{"compound": "SrMg2PtGa", "system": "(100) film, about 9 Å thick", "method": "TM", "mean density of states in a window of roughly ±0.2 eV centred on EF [states/eV per atom]": 0.554}
{"compound": "B11 TiAu (100)", "space_group": "P4/nmm", "system": "8.3 Å film", "method": "HSE06", "mean density of states in a window of roughly ±0.2 eV centred on EF [states/eV per atom]": 0.702}
{"compound": "Hf2Sn", "system": "(001) film, about 14 Å thick, with Zr for the outermost Hf", "method": "TM", "mean density of states in a window of roughly ±0.2 eV centred on EF [states/eV per atom]": 1.449}
{"compound": "YZrAs (100)", "space_group": "P4/nmm", "system": "10.2 Å film", "method": "AM05", "mean density of states in a window of roughly ±0.2 eV centred on EF [states/eV per atom]": 1.064}
{"compound": "TiCoSi4", "space_group": "R-3m", "system": "(11-20) surface, 3.6 Å film", "method": "PBEsol", "mean density of states in a window of roughly ±0.2 eV centred on EF [states/eV per atom]": 0.540}
{"compound": "WCr", "system": "(001) film, about 13 Å thick ({110} on the underlying cubic axes)", "method": "HSE06", "mean density of states in a window of roughly ±0.2 eV centred on EF [states/eV per atom]": 0.489}
{"compound": "Zr2PdAl", "system": "(110) film, about 11 Å thick, with In for the outermost Al", "method": "HISS", "mean density of states in a window of roughly ±0.2 eV centred on EF [states/eV per atom]": 0.447}
{"compound": "Rb2TaF2Br4 (110)", "space_group": "C2/m", "system": "11.9 Å film", "method": "PBEsol", "mean density of states in a window of roughly ±0.2 eV centred on EF [states/eV per atom]": 0.500}
{"compound": "SrCuCrAs2", "space_group": "I-4m2", "system": "(100) surface, 6.0 Å film", "method": "PBEsol", "mean density of states in a window of roughly ±0.2 eV centred on EF [states/eV per atom]": 0.444, "spin polarization around the Fermi energy [%]": 37.93, "maximum site-projected spin moment [μ_B]": 2.892}
{"compound": "NbCu2 (100)", "space_group": "I4/mmm", "system": "6.8 Å film", "method": "HSE06", "mean density of states in a window of roughly ±0.2 eV centred on EF [states/eV per atom]": 0.552}
{"compound": "ZrTaRu", "system": "(110) surface slab, about 11 Å thick", "method": "r2SCAN", "mean density of states in a window of roughly ±0.2 eV centred on EF [states/eV per atom]": 0.783}
{"compound": "Ta4SiSe8 (001)", "space_group": "F-43m", "system": "5.2 Å film", "method": "HSE06", "mean density of states in a window of roughly ±0.2 eV centred on EF [states/eV per atom]": 0.316}